compound	space group	system	theory	remark	result
CaZnP	C2/m	(001) facet, 6.3 Å film	r2SCAN meta-GGA	-	EA 1.9 eV
Ba<sub>3</sub>Hf<sub>2</sub>MnO<sub>9</sub>	P-3m1	neutral O vacancy (V<sub>O</sub>) (next to 1 Hf and 1 Mn), 30-atom cell	BLYP	-	total spin moment per cell 7.995 μ_B; maximum site-projected spin moment 3.533 μ_B
Sn<sub>2</sub>Se<sub>3</sub>	R-3c	-	TM	-	V/N 27 Å3/atom
Ni<sub>2</sub>AuIn<sub>2</sub>	P3m1	Au-site Pd (Pd<sub>Au</sub>) (6-fold site), 1 in 6	r2SCAN meta-GGA	-	substitution energy E<sub>sub</sub> 0.0 eV
V<sub>5</sub>Cr<sub>4</sub>	I4/mmm	(110) facet, 18.4 Å film	HSEsol	-	DOS within ~0.2 eV of E<sub>F</sub> 0.686 states/eV per atom
In<sub>4</sub>As<sub>3</sub>PS<sub>8</sub>Se<sub>8</sub>	C2	-	PET-OMat-S+D3(BJ) (machine-learned potential)	-	V/N 26 Å3/atom
Co	P6/mmm	(10-11) facet, 9.8 Å film	HSE06 hybrid DFT	doubtful: the cells may be in different spin or electronic states, so their differences needn't come from the stated change	DOS within ~0.2 eV of E<sub>F</sub> 0.269 states/eV per atom; spin polarization around the Fermi energy -10.50 %
LaAuGe	P-6m2	-	PET-MAD-S 1.6 (machine-learned potential)	-	formation energy -1.0 eV/atom
La<sub>2</sub>Pd<sub>3</sub>Zn<sub>4</sub>Al	P-4m2	neutral Pd vacancy (V<sub>Pd</sub>) (5-fold site), 30-atom cell, from the pure elements	DFT (PBEsol)	-	defect formation enthalpy ΔH<sub>f</sub> 1.7 eV
MgZn<sub>2</sub>SeTe<sub>2</sub>	P3m1	neutral H interstitial (H<sub>i</sub>), 24-atom cell, from the pure elements	PET-OMat-S (machine-learned potential)	-	defect formation enthalpy ΔH<sub>f</sub> 1.1 eV
Cd<sub>7</sub>Se<sub>3</sub>Te<sub>4</sub>	P1	Te-site Br (Br<sub>Te</sub>) (site 2 of 4), 1 in 8	r2SCAN meta-GGA	-	lattice constant a 4.528 Å; b 7.840 Å; cell length c 13.54 Å; average distance from the dopant site to its 4 nearest neighbors 2.935 Å; volumetric strain based on volume per atom 1.067 %
PtTa<sub>2</sub>S<sub>2</sub>Se<sub>4</sub>	C2/m	sheet, 1 layer	r2SCAN+D3(BJ)	-	nearest-neighbor distance averaged over all atoms 2.457 Å; distance between the outermost atomic planes 3.511 Å; lattice constant a 3.345 Å; b 18.79 Å
Pb<sub>6</sub>SSe<sub>2</sub>Te<sub>3</sub>	P1	Te-site Bi (Bi<sub>Te</sub>) (site 2 of 3), 1 in 6	DFT (PBEsol)	-	substitution energy E<sub>sub</sub> 1.4 eV
ordered Sc<sub>2</sub>Ga<sub>2.5</sub>Al<sub>0.5</sub>	P4/m	neutral antisite Al on the Ga sublattice (Al<sub>Ga</sub>) (9-fold site), 30-atom cell	r2SCAN meta-GGA	-	mean outward relaxation of the nearest neighbours around the defect 0.013 Å; maximum atomic displacement in the host lattice 0.028 Å
Cu<sub>2</sub>ZnGa<sub>2</sub>Se<sub>3</sub>S<sub>2</sub>	Cm	-	HSE06 hybrid DFT	-	E<sub>onset</sub> (α = 10 μm⁻¹) 2.694 eV; power reflection coefficient at 589 nm 24.08 %; optical constant n at 589 nm 2.916; optical constant k at λ = 589 nm 0.172; optical constant n at 193 nm 2.623; optical constant k at λ = 193 nm 1.479
NbAu4	I4/m	-	r2SCAN meta-GGA	-	modulus of rigidity (Hill average) 23.87 GPa; Young's modulus (Voigt–Reuss–Hill average) 68.49 GPa; elastic constant C<sub>11</sub> 204.8 GPa; elastic constant C<sub>12</sub> 165.6 GPa; elastic constant C<sub>13</sub> 155.3 GPa; elastic constant C<sub>33</sub> 205.2 GPa
SmRh	Pm-3m	(110) facet, 4.8 Å film	DFT (PBEsol)	-	net magnetization 2.8 μ_B/atom
Hf6Zn4InPb	I4/mmm	-	HSE06 hybrid DFT	-	formation energy -0.1 eV/atom
ordered Ge<sub>1.5</sub>Si<sub>1.5</sub>C	Pmm2	neutral Si vacancy (V<sub>Si</sub>) (site 2 of 3), 32-atom cell	BLYP	-	DOS within ~0.4 eV of E<sub>F</sub> 0.149 states/eV per atom
Hf2CuGe2	C2/m	(001) surface, 8.6 Å film	r2SCAN+SOC	-	work function 3.9 eV
Hf2CrN3	P-3m1	Mn substituting for Cr, 1 in 8	r2SCAN+rVV10	-	DOS within ~0.4 eV of E<sub>F</sub> 0.259 states/eV per atom; spin polarization around the Fermi energy -23.88 %; total spin moment per cell 19.39 μ_B; maximum site-projected spin moment 4.030 μ_B
HfAu2Zn	-	(110) film, about 9 Å thick, with Zr for the outermost Hf	r2SCAN meta-GGA	-	calculated bandgap 0.0 eV
Ag<sub>8</sub>In	I4/mmm	(001) facet, 8.3 Å film	r2SCAN meta-GGA	-	work function 4.3 eV
KHSe<sub>3</sub>	P-1	-	HSE06 hybrid DFT	-	calculated width of the largest electronic gap close to E<sub>F</sub> 1.560 eV; calculated HOMO-LUMO gap 1.560 eV
Pt6CoAl2	Fmmm	-	PET-OMat-S (machine-learned potential)	-	Θ<sub>D</sub> (elastic) 275.9 K
marrite (AgPbAsS<sub>3</sub>)	-	-	HSE06 hybrid DFT	-	calculated width of the largest electronic gap close to E<sub>F</sub> 2.090 eV; calculated HOMO-LUMO gap 2.090 eV
TiNbAl<sub>4</sub>	Pm	-	MACE-MPA-0 (machine-learned potential)	-	ΔE<sub>mix</sub> vs. Cmmm TiAl<sub>2</sub> and Cmmm NbAl<sub>2</sub> -11.76 meV per atom
IrPTe	Pmn2<sub>1</sub>	-	DFT (PBEsol)	-	bulk modulus B<sub>0</sub> 164 GPa
TaPt<sub>4</sub>Se<sub>7</sub>Te<sub>3</sub>	P3m1	Se-site P (P<sub>Se</sub>) (site 5 of 7), 1 in 21	r2SCAN+D3(BJ)	-	DOS within ~0.4 eV of E<sub>F</sub> 0.333 states/eV per atom
Co8CN3	C2/m	-	OFR2	doubtful: it includes the strain energy of another functional's geometry	formation energy 0.0 eV/atom
LuO2	C2/m	(010) surface, 7.1 Å film	DFT (PBEsol)	-	EA 1.7 eV
Nb<sub>2</sub>Si<sub>3</sub>C<sub>5</sub>	P3m1	-	MN12-L	-	DOS within ~0.4 eV of E<sub>F</sub> 0.335 states/eV per atom